Computed values

According to Tersoff (force field), the (11$\bar{2}$0) C1 Si3 surface (R3m) (film thickness 6.6 Å) has a specific surface energy of 1.2 J/m^2.
According to HSEsol, ordered Ge$_{1.5}$Si$_{1.5}$N$_4$ (R3) has a calculated maximum gap around the Fermi energy of 4.615 eV and a calculated energy separation between the highest filled and lowest empty states of 4.615 eV.